First-principles data

We ran HSE on the (010) surface of Mg2CdS3 (space group Fdd2) (18.1 Å film) and found that its calculated smallest direct gap is 3.654 eV.